DFT results

Q: What does r²SCAN give for an O atom (bonded to 3 Ga; 2.81 Å from the defect) at interstitial H (charge -1; as H on metal; nearest metals Ga at 1.5 Å, Ga at 3.6 Å, Ga at 3.6 Å and Zn at 3.9 Å) in amorphous InGaZnO4 of low density (4.75 g/cm³) (remark: such values missed their lab check; a learned potential made the glass; usually not the lowest form at this charge)?
A: The ¹⁷O quadrupole coupling C_Q (eQV_zz/h) is 5.56 MHz and the η (EFG) is 0.47.

Q: What does HSE06 on r2SCAN geometries give for a missing gallium atom in the gallium-terminated core of the 90° Shockley partial in gallium arsenide (GaAs) (F-43m, no. 216) (Burgers vector 1/6⟨112⟩, line along ⟨110⟩, glide plane (111), core structure: glide set, with the double-period reconstruction, one defect per 16.0 Å of line) (remark: the same calculation in r2SCAN missed its lab check in Si; includes the potential of a charged line, which depends on the cell)?
A: The defect–dislocation binding energy at midgap E_F, q = +1 at the core and q = -2 in the bulk, positive for attraction is 2.12 eV, the binding energy to the dislocation in charge state +1 (positive = attractive) is 2.63 eV, the binding energy to the dislocation in charge state -1 (positive = attractive) is 1.87 eV and the binding energy to the dislocation in charge state -3 (positive = attractive) is -0.85 eV.